Within EAM (force field), Fe2CuPtNi4 in P2/m (1 + 1 superlattice) is found to have a shear modulus (Hill average) of 61.21 GPa, a Young's modulus (Hill average) of 163.3 GPa, a Poisson's ratio (Hill average) of 0.334, a longitudinal speed of sound in a polycrystal of 4.728 km/s, a transverse speed of sound in a polycrystal of 2.361 km/s and an elastic Debye temperature of 350.0 K.
HfZrS2Se2 in P3m1 (1 + 1 superlattice) was studied in PET-MAD-S 1.6+D3(BJ) (machine-learned potential), where its shear modulus (Hill average) equals 22.00 GPa, its Young's modulus (Hill average) equals 54.39 GPa, its elastic constant C11 equals 127.1 GPa, its elastic constant C12 equals 24.36 GPa, its elastic constant C13 equals 9.82 GPa and its elastic constant C33 equals 33.15 GPa.